In3Ga2As3Sb2 [F222]
functional: PBEsol
remark: doubtful: it relaxed to a cell whose proportions differ from the given one's by over 8%
calculated E_g: 0.0 eV

Pb4SSe2Te [Cmmm], neutral Pb-on-Te antisite, 32-atom cell
functional: r2SCAN+rVV10
total spin moment per cell: 1.941 Bohr magnetons
maximum local spin moment: 0.546 Bohr magnetons